With r2SCAN, we obtain for the gallium–vacancy complex (Ga_Al–V_Al) in zinc-blende aluminum arsenide (lowest-energy structure on the migration pathway) (remark: a rival form or path lies close; not checked against measurements) a one third of the trace of the isotropic elastic dipole tensor, Tr(P)/3, in the -3 charge state with the Fermi energy at the valence-band edge (positive if the defect expands the lattice) of -4.0 eV.

With HSE06, we obtain for a rhenium atom occupying a gallium lattice site in zinc-blende gallium arsenide (F-43m, #216) (most stable geometry for each charge state) a triply degenerate eigenvalue of the elastic dipole tensor (q = 0, > 0 for dilatation of the crystal) of -0.6 eV.

Calculations on an arsenic atom occupying a selenium lattice site in zinc-blende ZnSe (most stable geometry for each charge state) with DD-r2SCAN (remark: not checked against measurements) yield a one third of the trace of the isotropic elastic dipole tensor, Tr(P)/3, in the -1 charge state with the Fermi energy at the valence-band edge (positive if the defect expands the lattice) of 0.1 eV.

With r2SCAN, we obtain for interstitial In in zinc-blende InP (F-43m) (in its lowest form at each charge) a one third of the trace of the isotropic elastic dipole tensor, Tr(P)/3, in the +2 charge state with the Fermi energy at the valence-band edge (positive if the defect expands the lattice) of 13.8 eV.

Calculations on a vanadium atom occupying a gallium lattice site in gallium antimonide-I (most stable geometry for each charge state) with r2SCAN (remark: not checked against measurements) yield a triply degenerate eigenvalue of the elastic dipole tensor (q = 0, > 0 for dilatation of the crystal) of 0.9 eV.